1. GaLi3As2 [Ibam, orthorhombic]: r2SCAN magnitude of the As quadrupole coupling constant 104 MHz, frequency of the uppermost As NQR line 52.5 MHz
2. TlYVCl6 [P-31c]: r2SCAN+U+rVV10 CBM effective mass 3.00 m_e
3. SnAg2Mg2 [P4/mbm, tetragonal]: r2SCAN silver 4d occupation number per atom 9.9, occupied Ag 4d band centre relative to E_F -5.62 eV, tin 5s occupation number per atom 1.8, occupied Sn 5s band centre relative to E_F -7.16 eV, tin 5p occupation number per atom 3.4, occupied Sn 5p band centre relative to E_F -3.02 eV
4. Rb2Mn(SO4)2·6H2O [P2_1/c, monoclinic]: r2SCAN+U average QTAIM atomic volume of Rb 27.3 Å^3, average QTAIM atomic volume of Mn 10.3 Å^3, average QTAIM atomic volume of H 1.7 Å^3, average QTAIM atomic volume of S 3.6 Å^3, average QTAIM atomic volume of O 18.0 Å^3